{"compound": "SiH2(NH2)–NHSiH3 + H3PO4 reaction in water (Si–N cleavage, cluster model of H-rich nitride or polysilazane)", "system": "3 additional explicit waters, etchant concentration 1 mol/L, associative mechanism, alternative to the lowest-energy path located", "method": "r2SCAN-D4/SMD//B3LYP-D4", "remark": "this method missed its lab check; ωB97M-V's Si-N barriers are far below those from measured etch rates", "Gibbs energy barrier at 25 °C (largest rise from the reactants or any minimum reached first) [kJ/mol]": 29.7}
{"compound": "gaseous Mo(EtCp)(NO)", "system": "name: (ethylcyclopentadienyl)(nitrosyl)molybdenum", "method": "ωB97M-V//ωB97X-D3(BJ)", "remark": "not checked against measurements; spin-contaminated", "anion vertical detachment energy [eV]": 1.48}
{"compound": "amorphous SiO2 surface at a coverage of 4.1 Si-CH3 groups per nm²", "system": "C atom (in CHF2; bonded to H and 2 F, and to C of the surface) of reacted CF2 (turned into CHF2 (with H from the slab, on C)), surface coverage 0.69 nm⁻²", "method": "HSE06 ΔSCF on r2SCAN+rVV10 geometries", "remark": "its lab check passed, but had no case like this; one small patch, and a learned potential made the glass; other products may be lower", "core-level C 1s binding energy (from the vacuum level of the adsorbate-free surface, calibrated to one measured line) [eV]": 294.73}
{"compound": "a free-standing (-111) film of 5 cation layers cut from monoclinic (P21/c) HfO2", "system": "with 5 H2O taken up on each face per 44 Å² cell", "method": "r2SCAN+rVV10", "remark": "not checked against measurements; some molecules are loosely bound and turn easily; sensitive to the arrangement of H", "magnitude of the difference between its faces' vacuum levels [eV]": 0.00, "change in ionisation energy from the bare film (from the bulk band edge, mean of both faces) [eV]": -0.73}
{"compound": "zinc-blende AlP", "system": "Mg_Al, -1 charge state, 1 × 10²⁰ defects per cm³, excluding phonon scattering by free carriers", "method": "r2SCAN + T-matrix and Boltzmann transport", "remark": "this method missed its lab check on dopants that give free carriers; the defect's scattering is probably a little low", "mean phonon-defect scattering rate (1 THz) [ns⁻¹]": 0.043, "mean phonon-defect scattering rate (1.5 THz) [ns⁻¹]": 0.23, "mean phonon-defect scattering rate (2 THz) [ns⁻¹]": 0.89, "mean phonon-defect scattering rate (3 THz) [ns⁻¹]": 16, "mean phonon-defect scattering rate (4 THz) [ns⁻¹]": 71, "mean phonon-defect scattering rate (6 THz) [ns⁻¹]": 38}
{"compound": "COH(a) → OH(a) + C(a), Al3Ta(110), Al termination", "method": "RPBE//rev-vdW-DF2", "remark": "not checked against measurements", "reaction energy (each species adsorbed separately) [eV]": -1.17}
{"compound": "gas-phase reaction Ti(NMe2)3(OH) → Ti(NMe2)3 + OH", "method": "ωB97M-V//PBE0-D3(BJ)", "remark": "not checked against measurements", "bond dissociation enthalpy at 298 K [kJ/mol]": 471.9, "Gibbs energy of reaction at 298 K and 1 bar [kJ/mol]": 431, "Gibbs energy of reaction at 500 K and 1 bar [kJ/mol]": 402, "Gibbs energy of reaction at 700 K and 1 bar [kJ/mol]": 374}
{"compound": "gaseous BF(OH2)", "system": "name: aquafluoroboron", "method": "PBE0-D3(BJ)//ωB97X-D3(BJ)", "remark": "not checked against measurements", "anion vertical detachment energy (the anion is in loosely held pieces) [eV]": 1.45}